HfS3 (space group P21/m), Y substituting for Hf, 1 in 8 by r2SCAN+D3(BJ) → net spin moment of the cell 1 μB, largest spin moment on one atom 0.069 μB
(100) TiIrZn2 surface (space group #11), t_film = 9.9 Å by r2SCAN → mean distance to the nearest neighbour 2.469 Å, distance between the film's outermost nuclei 8.186 Å, shortest distance between two atoms 2.360 Å
MnAuO3 (space group #11), neutral missing O atom (next to 1 Au and 2 Mn), 30-atom simulation cell, with respect to the elemental phases by r2SCAN (remark: not the ground state) → formation energy 2.7 eV
SrCuP (space group P-6m2), neutral He interstitial, 24-atom cell, from the pure elements by MS-PBEl (remark: doubtful: it includes the strain energy of another functional's geometry) → formation energy 1.1 eV
(010) FrRbCu2Te2 surface (space group #8), t_film = 8.7 Å by r2SCAN → ionization energy 4.1 eV
TiPtAg (space group #10) by PBEsol → lattice constant a 4.048 Å, lattice constant b 3.922 Å, lattice constant c 6.285 Å, density 12.33 g/cm³, mean distance to the nearest neighbour 2.723 Å, mean distance from Pt to its 12 nearest neighbours 2.785 Å
NiMn2Te4 (space group #141), Al substituting for Ni, 1 of 4 replaced by PBEsol+DMFT → largest lasting moment of a d shell in the paramagnet 3.225 μB, largest instantaneous moment of a d shell 3.438 μB
MgY2Zn2Cd2 (space group #12) by HSE06 → formation energy -0.3 eV per atom
Mg2CdHgTe4 (space group P3m1) by HSE06 → lattice constant a 4.611 Å, lattice constant c 15.03 Å, density 5.234 g/cm³, mean distance to the nearest neighbour 2.817 Å, shortest distance between two atoms 2.805 Å
MgSc2Sn (space group #123), Cd substituting for Sn, 1 of 8 replaced by PBEsol → density of states within about 0.4 eV of the Fermi level 0.945 states/eV per atom
Mg2RuH6 (space group #225) by HSE12 → calculated smallest direct gap 5.024 eV
SrCaMnSe3 (space group #63), Ag substituting for Mn, 1 of 6 replaced by PBEsol (remark: not the ground state) → net spin moment of the cell 24 μB, largest spin moment on one atom 4.007 μB